First-principles data

Task: estimate the PBE0-D3(BJ)//ωB97X-D3(BJ) result for the gas-phase dissociative electron attachment e⁻ + Ga(C5Me5)Me2 → GaMe2⁻ + C5Me5 (remark: not checked against measurements).
Answer: thermochemical threshold at 0 K 1.71 eV

Task: estimate the r2SCAN-D4//ωB97X-D3(BJ) result for the gas-phase dissociative ionization e⁻ + C6H5Br → C6H4Br (SMILES Brc1[c]cccc1) + H⁺ + 2 e⁻ (parent molecule: bromobenzene).
Answer: thermochemical threshold at 0 K 18.22 eV

Q: What does B2GP-PLYP-D3(BJ)//ωB97X-D3(BJ) give for the gas-phase ion-pair formation e⁻ + TeMe(CF3) → TeMe⁺ + CF3⁻ + e⁻ (remark: not checked against measurements)?
A: The thermochemical threshold at 0 K is 8.81 eV.

Q: What does r2SCAN-D4//ωB97X-D3(BJ) give for the gas-phase ion-pair formation e⁻ + Ga(hfac) → Ga⁺ + hfac⁻ + e⁻ (hfac: hexafluoroacetylacetonato) (remark: not checked against measurements)?
A: The thermochemical threshold at 0 K is 6.75 eV.

Task: estimate the PBE0-D3(BJ)//ωB97X-D3(BJ) result for the gas-phase ion-pair formation e⁻ + MgMe(NH2) → Mg(NH2)⁺ + CH3⁻ + e⁻ (remark: not checked against measurements).
Answer: thermochemical threshold at 0 K 9.87 eV

Q: What does PBE0-D3(BJ)//ωB97X-D3(BJ) give for the gas-phase ion-pair formation e⁻ + Ir(MeCp)(cod) → Ir(cod)⁺ + MeCp⁻ + e⁻ (cod: 1,5-cyclooctadiene) (remark: not checked against measurements)?
A: The thermochemical threshold at 0 K is 9.16 eV.

Task: estimate the B2GP-PLYP-D3(BJ)//ωB97X-D3(BJ) result for the gas-phase dissociative ionization e⁻ + AlEtCl → AlCl⁺ + C2H5 + 2 e⁻ (remark: not checked against measurements).
Answer: thermochemical threshold at 0 K 10.36 eV

Task: estimate the ωB97M-V//ωB97X-D3(BJ) result for the gas-phase dissociative ionization e⁻ + SiMe2Cl → SiMe2 + Cl⁺ + 2 e⁻ (remark: not checked against measurements).
Answer: thermochemical threshold at 0 K 16.68 eV